{"formula": "trigonal P4 Pt1 Si2", "sg": "P-3, #147", "xc": "r²SCAN+rVV10", "formation energy [eV atom⁻¹]": -0.40}
{"formula": "AgTiO2", "sg": "Pmn21", "xc": "r²SCAN+U", "formation energy [eV atom⁻¹]": -2.43}